Calculations on In4P2AsSb (P3m1) with PET-OMat-S (machine-learned potential) yield a bulk modulus of 47 GPa.
Calculations on NbNi2 (Fd-3m) with PET-OMat-S (machine-learned potential) (remark: without LO-TO splitting) yield a top optical phonon of 378 cm⁻¹.
Calculations on V₇Mo (I4/mmm) with OFR2 yield a computed band gap of 0.00 eV.
Calculations on NbPt₄ (I4/m) with HSE06 (remark: without LO-TO splitting) yield a top optical phonon of 171 cm⁻¹.
With SevenNet-l3i5+D3(BJ) (machine-learned potential), we obtain for LaAuO₃ (P2₁/m) a bulk modulus of 101 GPa.
Calculations on TiTaWMo (Pm) with LDA yield a volume of 15.7 Å³ per atom.
With r²SCAN, we obtain for BaO₄I₂ (Ccce) a mean electronic relative permittivity of 3.926 and a long-wavelength refractive index (mean over directions) of 1.981.
Calculations on ScNiCu (Cmcm) with GGA-PBEsol yield a density of states within about 0.2 eV of the Fermi level of 0.747 states/eV per atom, a shear modulus (Hill average) of 43.52 GPa, a Young's modulus (Hill average) of 117.4 GPa, a Drude plasma energy (mean over directions) of 4.128 eV, a resistivity times mean free path, ρλ (mean over directions) of 10.47 10⁻¹⁶ Ω m² and a Poisson's ratio (Hill average) of 0.348.
With r²SCAN, we obtain for WTi₂Al (P4₂/mmc) (on the lattice of WMo2Al) a density of states within about 0.2 eV of the Fermi level of 1.276 states/eV per atom.
Calculations on Mg₂ZnCd₃Se₃Te₃ (Cm) with HISS yield a volume of 29.8 Å³ per atom.
With MACE-MPA-0 (machine-learned potential), we obtain for Sr₂AgGa (Fm3̄m) a bulk modulus of 27 GPa.
Calculations on SrPbSe₂ (R3̄m) with RS-DDH yield a computed band gap of 2.13 eV.
Calculations on ordered Mg₀.₅Zn₀.₅GeAs₂ (I4̄) (on the lattice of MgZnSi2As4) with rev-vdW-DF2 yield a computed smallest direct gap of 0.375 eV.
Calculations on BaSrZnAl (R3m) with r²SCAN yield a resistivity from phonons at 300 K (in the basal plane) of 71.54 μΩ cm, a resistivity from phonons at 300 K (along c) of 425.0 μΩ cm, an electron-phonon coupling constant λ of 0.542 and an electrons' mean free path at 300 K of 2.733 nm.
With GGA-PBEsol, we obtain for Y₃Zn₂In (P4/mmm) a bulk modulus of 66 GPa.
With r²SCAN, we obtain for MgLu₂GeO₆ (R3) (-1.2% biaxial strain in the (0001) plane) a lowest optical phonon at the zone centre (negative if imaginary) of 128.3 cm⁻¹, a mean electronic relative permittivity of 3.831, a long-wavelength refractive index (mean over directions) of 1.957 and a birefringence (extraordinary less ordinary index) of -0.035.